Calculated properties

Mn2BeSi3 (P4mm, tetragonal) was studied in DFT-r2SCAN, where its formation energy equals -0.26 eV per atom.

ScIrSbTe5 (C2/m, monoclinic) was studied in r2SCAN+rVV10, where its formation energy equals -0.58 eV per atom.

Within rev-vdW-DF2, BeBr2 (Pmc21, orthorhombic) is found to have a formation energy of -1.01 eV per atom. Experiment gives BeBr2 (Ibam) a formation enthalpy of -353.5 kJ/mol (298.15 K).

Within DFT-r2SCAN, ScNb2Pd (P4/mmm, tetragonal) is found to have a formation energy of -0.22 eV per atom.

ZrNbAl (Cmmm, orthorhombic) was studied in DFT-r2SCAN, where its formation energy equals -0.32 eV per atom.

TaO2(CO2)2 (C2/m, monoclinic) was studied in r2SCAN+rVV10, where its formation energy equals -1.71 eV per atom.

AsSe2 (P-1, triclinic) was studied in r2SCAN+rVV10, where its formation energy equals -0.08 eV per atom.

La3Zr5Ta2 (P2/m, monoclinic) was studied in DFT-r2SCAN, where its formation energy equals 0.22 eV per atom.

Within DFT-PBEsol, Co13Ni10B6 (Fm-3m, cubic) is found to have a formation energy of -0.18 eV per atom.

Within DFT-r2SCAN, SrMn2Ge (P4/nmm, tetragonal) is found to have a formation energy of -0.39 eV per atom.

Within DFT-r2SCAN, Sr2MnGeO6 (Fm-3m, cubic) is found to have a formation energy of -2.52 eV per atom.

Within r2SCAN+rVV10, Si3ON3Cl (P21/c, monoclinic) (no spin) is found to have a formation energy of -1.63 eV per atom.

Within DFT-r2SCAN, Mo3BN5 (P1, triclinic) is found to have a formation energy of -0.66 eV per atom.

V2SnC MAX phase (P63/mmc, hexagonal) was studied in DFT-r2SCAN, where its formation energy equals -0.39 eV per atom.

GeTeS (P21/c, monoclinic) was studied in r2SCAN+rVV10, where its formation energy equals -0.18 eV per atom.

Within DFT-r2SCAN, NiZn2Al (Pm, monoclinic) is found to have a formation energy of -0.31 eV per atom.